First-principles data

Fe2TiSn (P4/mmm) | r²SCAN | magnetisation: 0.80 T | spin polarisation at Fermi level: -2 %
hafnium indium phosphide (Hf2InP) (R-3m) | r²SCAN | mean Bader basin volume (Hf): 15.7 Å³ | mean Bader basin volume (In): 29.4 Å³ | mean Bader basin volume (P): 21.5 Å³
barium strontium palladium silicide (BaSrPdSi3) (Fmmm) | r²SCAN | absorption of a small sphere in water (400 to 700 nm): 15 μm²/μm³ | absorption of a small sphere in water (700 to 1350 nm): 8.2 μm²/μm³
thallium lutetium beryllium sulfide (TlLuBeS3) (Cmcm) | r²SCAN | electron mass (along a): 0.73 m_e | electron mass (along b): 2.9 m_e | electron mass (along c): 3.0 m_e
Y3Mg3AuAl2 intermetallic (P-62m) | r²SCAN | colour CIELAB (L*): 84 | colour CIELAB (a*): -4 | colour CIELAB (b*): 8 | colour CIELAB (C*): 9
FeAl6 intermetallic (Cmcm) | r²SCAN | elastic constant (C44): 75.0 GPa | elastic constant (C55): 46.7 GPa | elastic constant (C66): 76.7 GPa
Cs2ZnSiSe4 (Fddd) | r2SCAN + spin-orbit coupling | valence spin splitting: 0.00 meV | valence spin splitting coefficient α: 0.00 eV Å | conduction spin splitting: 0.00 meV | conduction spin splitting coefficient α: 0.00 eV Å
Ba3Cu4As4 (C2/m) | r²SCAN | shear modulus: 33.1 GPa | Young's modulus: 79.3 GPa | Poisson ratio: 0.20 | density: 6.14 g/cm³ | hydrostatic bulk modulus: 38.6 GPa | universal anisotropy index: 0.91
Mn5Co24 intermetallic (I-43m) | r²SCAN | net magnetic moment: 2.1 μB per atom
lanthanum indium silicide (La2In2Si) (Cmcm) | r²SCAN | magnetisation: 0.037 T | spin polarisation at Fermi level: 8 %
Na2TlCl3 (Pmc21) | r2SCAN+rVV10 shifted to the HSE06 gap | refractive index at 589 nm (along a): 1.87 | refractive index at 589 nm (along b): 1.86 | refractive index at 589 nm (along c): 1.88
thallium manganese fluoride (Tl2MnF4) (I4/mmm) | r2SCAN+U | mean Bader charge (Tl): 0.86 e | mean Bader charge (Mn): 1.64 e | mean Bader charge (F): -0.84 e